Computed values

Zr4NiGa (I422); HSE; density of states within about 0.2 eV of the Fermi energy: 0.833 states/eV per atom